DFT results

Compound  Functional  Remark  Result
hexagonal CaIn2P2 (0001) on top of orthorhombic YF3 (101)  r2SCAN+rVV10  -  work of separation (WoS) 0.613 J m-2; shortest interfacial contact distance 2.22 angstrom; potential step due to the interface dipole 0.460 eV
W (110) deposited on MgTiO3 (0001)  r2SCAN+rVV10  this method failed a lab check: a work of adhesion's change between two substrates  interfacial cleavage energy 1.53 J m-2; work of adhesion (capped at twice the metal surface energy) 1.53 J m-2; equilibrium wetting angle θ_eq 128 degrees